First-principles data

pyrophanite (manganese metatitanate) [R-3, No. 148], -1.5% biaxial strain parallel to (0001)
functional: DFT-r2SCAN
net moment: 0.0 μB/atom

cubic MgTe (magnesium telluride) [Fm-3m, No. 225]
functional: DFT-HSE06
theoretical band gap: 1.1 eV
experiment: MgTe (phase not stated): band gap = 3.6 eV

CsKI2 [P-3m1]
functional: DFT-PBE
volume: 53 Å³/atom

rhombohedral Li2TaNbO6 [R-3, No. 148]
functional: DFT-PBEsol
lattice constant a: 5.166 Å
lattice constant c: 13.73 Å
density: 6.025 g/cm³
mean distance to the nearest neighbour: 1.982 Å